{"compound": "cubic Ni3Zn", "space_group": "Pm-3m", "method": "r2SCAN", "heat of formation [eV/atom]": -0.10}